Compound; Space group; Theory; Bandgap difference (lowest direct − fundamental, DD-r2SCANH) [eV]
CaTaO2N; Pmc21; DD-r2SCANH with spin-orbit coupling; 0.06
Na5As2H; P4mm; DD-r2SCANH with spin-orbit coupling; 0.00
TlGeSbO6; P312; DD-r2SCANH with spin-orbit coupling; 0.19
Ag4CuI4Br; I-4; DD-r2SCANH with spin-orbit coupling; 0.00
Na2Ca5I12; P-1; DD-r2SCANH with spin-orbit coupling; 0.08
BaZn2O3; Cmc21; DD-r2SCANH with spin-orbit coupling; 0.00
AgZn2GaTe4; I-42m; DD-r2SCANH with spin-orbit coupling; 0.00
Sr2MgO2F2; I4/mmm; DD-r2SCANH with spin-orbit coupling; 0.13